Simulation summary

[HSE06 on r2SCAN geometries] InAs (space group P63mc), prismatic-plane stacking fault on (11-20), R = 1/2[1-101], 30 Å between successive fault planes (remark: not checked against measurements; the cell has little or no gap): calculated band gap without the fault = 0.385 eV
[HSE06 on r2SCAN geometries] InP (space group P63mc), inversion domain boundary of the type IDB* on (11-20), repeated every 30 Å (remark: not checked against measurements): calculated band gap without the fault = 1.414 eV
[HSE06 on r2SCAN geometries] SiC (space group P63mc), inversion domain boundary of the type IDB* on (11-20), repeated every 29 Å (remark: not checked against measurements): calculated band gap without the fault = 3.160 eV